According to r2SCAN meta-GGA, the point defect Al_{Ge} in SnYb₂Ge₂ (P4/mbm) (on 1 of 12 sublattice sites) has a lattice constant a of 7.338 angstrom, a c-axis lattice parameter of 4.301 angstrom, an average distance from the dopant atom to the nearest neighboring atom of 2.488 angstrom and a volume change per atom of 0.110 %. At the PET-OMat-S (machine-learned potential) level, the point defect In_{Mg} (2-fold site) in Au₂Mg₅Ba (Immm) (on 1 of 20 sublattice sites) shows a substitution energy E_sub of -0.11 eV.